Simulation summary

[DFT-PBEsol] In5Te2Se2S (R3m), I atom occupying a S lattice site, 1 out of 4: substitution energy = 0.46 eV
[PET-OMAD-S (machine-learned potential)] Pd3Ag2Sn intermetallic (P2/m), Pt atom occupying a Pd lattice site (next to 6 Ag, 4 Pd and 2 Sn), 1 out of 12: substitution energy = 0.19 eV
[SevenNet-l3i5 (machine-learned potential)] BaSr2Mg intermetallic (C2/m), Cd atom occupying a Mg lattice site, 1 out of 8: substitution energy = -0.60 eV
[DFT-PBEsol] Al4As3Sb (Cm), Si substituting for As (site 3 of 4), 1 in 12: substitution energy = 1.73 eV
[DFT-r2SCAN] In4PAs2Sb (P-4m2), Se substituting for P, 1 in 4: substitution energy = -0.07 eV
[r2SCAN+D3(BJ)] AsOF (P21/c), Mg substituting for As, 1 in 8: substitution energy = -1.87 eV
[DFT-PBEsol] MgCdSn2As4 (I-4), Zn substituting for Cd, 1 in 8: substitution energy = -0.14 eV
[MACE-MPA-0 (machine-learned potential)] Pt3Al intermetallic (P4/mbm), Be atom occupying a Pt lattice site (site 3 of 3), 1 out of 24: substitution energy = -0.28 eV